[DD-PBE0 on HSE06 geometries] wurtzite ZnO (space group P63mc), Na on Zn's site next to S on O's site, charge 0, spin 1/2, about C3v symmetry, nucleus: Zn with 4 O at 1.98 Å, 3.15 Å from the atom with the most spin (remark: this charge is never the stable one): eQV_zz/h (⁶⁷Zn) = 1.81 MHz, net spin within the atom's Voronoi cell = 0.000 electrons